At the r2SCAN+rVV10 level, amorphous Si67Zr17Al9Mg7 oxynitride with 28% N (remark: a learned potential made the glass) shows a density of 3.231 g/cm³, a Young's modulus of 120 GPa, a mean coordination of the cations of 4.40, a mean bond length of 1.817 Å and a formation energy of -2.50 eV/atom.
At the r2SCAN+rVV10 level, glassy Hf0.5Ti0.3Sr0.2O1.8 (remark: a learned potential made the glass) shows a density of 6.966 g/cm³, a Young's modulus of 114 GPa, a mean coordination of the cations of 6.37, a mean bond length of 2.184 Å and a formation energy of -3.57 eV/atom.
According to r2SCAN+rVV10, glassy Si0.77Mg0.23O1.77 (remark: a learned potential made the glass) has a density of 2.324 g/cm³, a Young's modulus of 66.7 GPa, a mean coordination of the cations of 4.09, a mean bond length of 1.717 Å and a formation energy of -2.95 eV/atom.
According to r2SCAN+rVV10, glassy Zr0.36Hf0.26Al0.23Y0.15O1.81 (remark: a learned potential made the glass) has a density of 6.008 g/cm³, a Young's modulus of 132 GPa, a mean coordination of the cations of 5.92, a mean bond length of 2.089 Å and a formation energy of -3.61 eV/atom.
According to r2SCAN+rVV10, glassy S56Sb44 (remark: a learned potential made the glass) has a density of 4.204 g/cm³, a Young's modulus of 20.0 GPa, a mean coordination of 2.53, a mean bond length of 2.531 Å and a formation energy of -0.181 eV/atom.
According to r2SCAN+rVV10, amorphous Hf74Al18La8 oxide (remark: a learned potential made the glass) has a density of 8.363 g/cm³, a Young's modulus of 138 GPa, a mean coordination of the cations of 6.17, a mean bond length of 2.110 Å and a formation energy of -3.65 eV/atom.
According to r2SCAN+rVV10, amorphous Zn46Si30Ga24 oxide (remark: a learned potential made the glass) has a density of 4.246 g/cm³, a Young's modulus of 83.7 GPa, a mean coordination of the cations of 4.21, a mean bond length of 1.857 Å and a formation energy of -2.18 eV/atom.
According to r2SCAN+rVV10, amorphous Ta59La33Ge8 oxide (remark: a learned potential made the glass) has a density of 7.072 g/cm³, a Young's modulus of 90.8 GPa, a mean coordination of the cations of 6.19, a mean bond length of 2.182 Å and a formation energy of -3.21 eV/atom.
At the r2SCAN+rVV10 level, glassy Ta0.68Nb0.24La0.08O2.42 (remark: a learned potential made the glass) shows a density of 6.738 g/cm³, a Young's modulus of 89.9 GPa, a mean coordination of the cations of 5.89, a mean bond length of 2.024 Å and a formation energy of -3.04 eV/atom.
According to r2SCAN+rVV10, glassy Ta0.87La0.13O2.37 (remark: a learned potential made the glass) has a density of 7.312 g/cm³, a Young's modulus of 86.3 GPa, a mean coordination of the cations of 5.84, a mean bond length of 2.058 Å and a formation energy of -3.13 eV/atom.
At the r2SCAN+rVV10 level, amorphous Hf46Ba32Zr22 oxide (remark: a learned potential made the glass) shows a density of 6.964 g/cm³, a Young's modulus of 88.5 GPa, a mean coordination of the cations of 6.53, a mean bond length of 2.352 Å and a formation energy of -3.59 eV/atom.
According to r2SCAN+rVV10, glassy Sn0.36In0.32Zn0.32O1.52 (remark: a learned potential made the glass) has a density of 6.479 g/cm³, a Young's modulus of 110 GPa, a mean coordination of the cations of 5.33, a mean bond length of 2.081 Å and a formation energy of -1.72 eV/atom.
At the r2SCAN+rVV10 level, glassy Al0.4Ga0.3Zn0.2Mg0.1O1.35 (remark: a learned potential made the glass) shows a density of 4.106 g/cm³, a Young's modulus of 118 GPa, a mean coordination of the cations of 4.35, a mean bond length of 1.876 Å and a formation energy of -2.53 eV/atom.
According to r²SCAN, melt-quenched amorphous B15Fe65Nb20 (remark: a learned potential made the glass) has a density of 7.729 g/cm³, a mean coordination of 12.1, a mean bond length of 2.580 Å and a formation energy of 0.0646 eV/atom.
According to r²SCAN, melt-quenched amorphous Al5Cu28Zr67 (remark: a learned potential made the glass) has a density of 6.799 g/cm³, a mean coordination of 12.2, a mean bond length of 3.033 Å and a formation energy of -0.0359 eV/atom.
According to r2SCAN+rVV10, glassy Si0.33Sr0.29B0.21Al0.17O1.52 (remark: a learned potential made the glass) has a density of 3.124 g/cm³, a Young's modulus of 60.5 GPa, a mean coordination of the cations of 4.68, a mean bond length of 2.033 Å and a formation energy of -3.08 eV/atom.